DFT results

Calculations on Hf4ZrTiN4O6 (Cm) with HSE06 (remark: doubtful: it includes the strain energy of another functional's geometry) yield an energy of mixing from Hf2TiN2O3 and Hf2ZrN2O3 in the Amm2 structure of 3.990 meV/atom.